According to HSE06, defect complex of an oxygen vacancy and an added fluorine atom near the a-HfO₂/a-InGaZnO₄ heterointerface (at a depth of 6.3 Å in amorphous InGaZnO₄ from interface 1) (remark: one site in one model; includes a wider rearrangement of the stack; not checked against measurements) has a binding energy (positive if bound) relative to interstitial F 5.0 Å into the amorphous InGaZnO4 (Fermi level at the CBM of amorphous InGaZnO4) of 1.47 eV.